First-principles data

We ran r2SCAN on a (001)-oriented slab of Sr<sub>3</sub>Rh<sub>4</sub>Zn<sub>2</sub> (≈8-Å-thick layer with the outermost Rh substituted by Pd, indices in the ordered crystal's lattice basis) and found that its E<sub>vac</sub> − E<sub>F</sub> is 2.90 eV.